DFT results

cubic TaCo in #221 by MS2 (remark: not the ground state) → net moment 0.90 μB/atom
Y3TiCo8 in R3m by OFR2 (remark: doubtful) → net moment 0.57 μB/atom
trigonal MnTiSb2 in #164 by HSE12 → net moment 1.22 μB/atom
hexagonal U2NiHgSn2 in #187 by r²SCAN → net moment 1.06 μB/atom